Computed values

Mn at the (10-12)[1-210] symmetric tilt grain boundary in hcp Ru, 1.46 solute atoms per nm² by RPBE (remark: the same calculation in r2SCAN missed its lab check) -> segregation energy at the most stable site, relative to the most stable site in bulk Ru (negative = bound) -0.41 eV